First-principles data

Task: estimate the MACE-MPA-0 (machine-learned potential) result for Pt at the Ag position (next to 5 Ag and 7 Au) in Au-Ag compound Au7Ag5 (C2/m) (1/15 substitution).
Answer: substitution energy 0.17 eV

Q: What does r2SCAN+rVV10+SOC give for Si at the Al position in Ag-Al compound AgAl4 (C2/m) (1/24 substitution)?
A: The substitution energy is 0.67 eV.

Task: estimate the HSE06 result for Rh at the Ti position in Ti-Ni compound Ti3Ni4 (R-3) (1/12 substitution).
Answer: substitution energy 0.18 eV

Task: estimate the r²SCAN result for Cd substituting for Ga (site 1 of 3) in Sr2Pd3AuGa4 (P-4m2) (1 in 16).
Answer: substitution energy 0.45 eV

Q: What does N12 give for C at the B position in Sc2Rh5B2Si (P4/mbm) (1/8 substitution) (remark: doubtful: it includes the strain energy of another functional's geometry)?
A: The substitution energy is 2.31 eV.

Task: estimate the r²SCAN result for Ni substituting for Co (next to 10 Co and 2 Nb) in NbCo5 (C2/c) (1 in 30) (remark: doubtful).
Answer: substitution energy -0.18 eV

Task: estimate the PET-OMat-S (machine-learned potential) result for Cd at the Bi position in cesium nonachlorodibismuthate (P321) (1/4 substitution).
Answer: substitution energy 1.09 eV

Q: What does r²SCAN give for Ge at the As position in chalcopyrite-ordered GaAs0.5Sb0.5 (1/8 substitution) (remark: doubtful)?
A: The substitution energy is 1.11 eV.

Q: What does PET-OMAD-S (machine-learned potential) give for Ga substituting for Ge (site 4 of 4) in Ge4SSe3 (P21) (1 in 16) (remark: doubtful: it includes the strain energy of another functional's geometry)?
A: The substitution energy is -0.05 eV.

Task: estimate the rVV10 result for Al at the In position in InGeTe (R-3m) (1/8 substitution).
Answer: substitution energy -0.33 eV

Q: What does HSE06 give for Cl substituting for O (site 4 of 4) in Ba2ZnSi2O7 (C2/c) (1 in 14)?
A: The substitution energy is 4.95 eV.

Task: estimate the r²SCAN result for Ag substituting for Zr in Co2ZrSi2 (I4/mmm) (1 in 5).
Answer: substitution energy 3.98 eV

Q: What does optPBE-vdW give for Cu substituting for Ti in TiS3 (P21/m) (1 in 8) (remark: doubtful: it includes the strain energy of another functional's geometry)?
A: The substitution energy is 5.12 eV.

Q: What does HSE06 give for Zn substituting for Au in Ba2CaAu (P4/mmm) (1 in 8)?
A: The substitution energy is 1.07 eV.

Q: What does r2SCAN+D3(BJ)-ATM give for S at the O position (site 7 of 8) in calcium lanthanum titanium oxide CaLa3Ti4O12 (Pm) (1/24 substitution)?
A: The substitution energy is 4.54 eV.

Q: What does LDA give for Te substituting for Sb in InGaAsSb (P2221) (1 in 8) (remark: doubtful: it includes the strain energy of another functional's geometry)?
A: The substitution energy is -0.01 eV.